Computed values

- MgAu5Ge [P4/mmm]: r²SCAN states at Fermi level with spin-orbit coupling 0.35 per eV per atom
- Cd2NpI8 [C2/m]: r²SCAN+rVV10 electrons per atom (filled shells, Cd 4d) 10, band centre from the valence band top (filled shells, Cd 4d) -8.08 eV, electrons per atom (filled shells, Np 6d) 2.3, electrons per atom (filled shells, Np 5f) 4.0, band centre from the valence band top (filled shells, Np 5f) -1.27 eV, electrons per atom (filled shells, I 5p) 5.3